Computed values

PbSe2 (space group Pa-3, No. 205), Bi atom occupying a Se lattice site, on 1 of 16 sublattice sites by AM05 (remark: doubtful: it includes the strain energy of another functional's geometry) => ΔE_sub 0.83 eV
Ga8P5As3 (space group P1), neutral Ga vacancy (site 1 of 8), 32-atom cell, from the pure elements by HSE06 (remark: doubtful: it includes the strain energy of another functional's geometry) => formation energy 5.33 eV
Sc2YGa2InN6 (space group Amm2, No. 38) by r2SCAN => electron effective mass m* 0.08 m0
SrNiSi2, (11-20) film, about 10 Å thick (on the ordered crystal's own axes) by HSEsol (remark: doubtful) => mean density of states in a window of roughly ±0.2 eV centred on E_F 0.333 states/eV per atom
AlZr2Si2 (space group C2/c, No. 15) by PBEsol (remark: without LO-TO splitting) => top zone-centre optical mode 442 1/cm
AgSc4Mg, slab cut parallel to the (101) plane, t ≈ 13 Å, outermost Sc atoms replaced with Y by vdW-DF-C09 => computed band gap 0.00 eV
SnMgO2 (space group Aem2, No. 39), neutral Mg vacancy, 32 atoms per supercell by r2SCAN+D3(BJ) => computed maximum gap around the Fermi energy 1.353 eV, computed energy separation between the highest filled and lowest empty states 0.000 eV
Be2Zn4SeTe5 (space group Cm), Al substituting for Zn (site 4 of 4), 1 in 12 by PBEsol => computed maximum gap around the Fermi energy 1.477 eV, computed energy separation between the highest filled and lowest empty states 0.000 eV
Sm3InN (space group Pm-3m), O substituting for N, 1 in 8 by PBEsol => unit-cell parameter a 4.912 Å, ⟨d_NN⟩ (dopant site, 6-fold coordination) 2.486 Å, ΔV_atom/V_atom 0.004 %
In3PAs2 (space group Imm2), (100) surface, 8.5 Å film by r2SCAN => average nearest-neighbor distance 2.566 Å, separation of the film's two opposite outermost atomic planes 7.020 Å, minimum distance between any two atoms 2.522 Å
Pt3Li4Si (space group R32, No. 155), Ge atom occupying a Si lattice site, on 1 of 4 sublattice sites by r2SCAN => mean density of states in a window of roughly ±0.4 eV centred on E_F 0.243 states/eV per atom
ordered Sn0.2Ge0.8 (space group Cm, No. 8), neutral Ge vacancy (site 3 of 8), Ge-rich limit, 30-atom supercell by MACE-MPA-0 (machine-learned potential) (remark: doubtful: a label or description may not fit the structure that was computed) => formation energy 1.02 eV
KIO3 (space group R3, No. 146), N atom occupying an O lattice site (site 2 of 4), on 1 of 24 sublattice sites by LDA => computed maximum gap around the Fermi energy 1.942 eV, computed energy separation between the highest filled and lowest empty states 0.157 eV [experimental value: undoped KIO3 (P1): optical gap = 4.02 eV (single crystal, 298 K, optical absorption edge)]
Hf2Ru6C (space group Fm-3m) by r2SCAN+SOC => mean density of states in a window of roughly ±0.4 eV centred on E_F 0.934 states/eV per atom
Cd2Tl3I7 (space group Pbam, No. 55), (010) surface, 22.1 Å slab by HSE06 => computed E_g (direct) 2.666 eV
Cu6PdPt5 (space group P2/m, No. 10), (001) surface, 6.5 Å slab by vdW-DF2 => electron work function 5.64 eV
AlRuSr2O6 (space group Fm-3m, No. 225), neutral Sr vacancy, 40 atoms per supercell by PBEsol (remark: not the ground state; doubtful: the moment doesn't fit the electron count, so bands are partly filled on this k-mesh) => mean density of states in a window of roughly ±0.4 eV centred on E_F 0.394 states/eV per atom, spin polarisation in the vicinity of the Fermi level 22.00 %, total magnetic moment per cell 7.87 μB, highest spin moment of any atom 1.206 μB
Al2BP2As (space group I-4m2, No. 119), (100) surface, 3.6 Å slab by PBEsol+D3 => computed E_g (direct) 1.557 eV
AgPt2Mo9 (space group P2/m, No. 10), W atom occupying a Mo lattice site (site 2 of 4), on 1 of 18 sublattice sites by r2SCAN+rVV10+SOC => mean density of states in a window of roughly ±0.4 eV centred on E_F 0.744 states/eV per atom
Al2In4N3AsP2 (space group R3, No. 146) by r2SCAN => mean density of states in a window of roughly ±0.4 eV centred on E_F 0.251 states/eV per atom
Pd2Co3 (space group P3m1, No. 156), Fe atom occupying a Co lattice site (site 6 of 6), dopant: Fe, 16.7% by HISS => mean density of states in a window of roughly ±0.4 eV centred on E_F 0.319 states/eV per atom, spin polarisation in the vicinity of the Fermi level -30.16 %, total magnetic moment per cell 14.59 μB, highest spin moment of any atom 3.471 μB
Cu2La2CaO6 (space group I4/mmm, No. 139) by MACE-MPA-0 (machine-learned potential) => incompressibility 134 GPa
Ge3S2I2 (space group C2/m, No. 12) by rVV10 (remark: without LO-TO splitting) => top zone-centre optical mode 248 1/cm
AlCu6Co (space group R-3m, No. 166), (11-20) surface, 10.1 Å slab by PBEsol => electron work function 4.87 eV
Ga4In3AsSb6 (space group Cm, No. 8), neutral In-on-Sb antisite (site 1 of 6), 42-atom supercell, referenced to the pure elements by PBEsol (remark: doubtful) => formation energy 1.29 eV
Al3In4As6Sb (space group Cm, No. 8) by r2SCAN => unit-cell parameter a 7.340 Å, lattice parameter b 4.238 Å, lattice parameter c 24.34 Å
Mg2ZnCoF8 (space group P-1) by PBEsol => volume per atom 11.2 A^3/atom
Si2Se (space group Cmcm, No. 63), two-dimensional crystal, 2 layers thick by HSE06 => computed E_g (direct) 0.651 eV
Hf5BN4 (space group I4/m, No. 87), Se atom occupying a N lattice site, on 1 of 12 sublattice sites by OFR2 => mean density of states in a window of roughly ±0.4 eV centred on E_F 0.267 states/eV per atom
Al2CrMnB2 (space group C2/m, No. 12) by optB86b-vdW => mean density of states in a window of roughly ±0.4 eV centred on E_F 0.548 states/eV per atom
MgH2OCl2 (space group Pnma, No. 62), (001) surface, 11.3 Å slab by PBEsol+D3(BJ) (remark: doubtful: it includes the strain energy of another functional's geometry) => specific surface energy 1.04 J/m^2
Heusler GaRu2V, (110) surface, 8.4 Å slab by PBEsol => specific surface energy 2.65 J/m^2